Computed values

TiMoC2 (R-3m), (11-20) surface, 4.5 Å thick by WC → theoretical electronic band gap 0.0 eV
Ag3Br2I (I4/mmm), (110) surface, 5.8 Å thick by PBEsol → surface energy per unit area 0.1 J m-2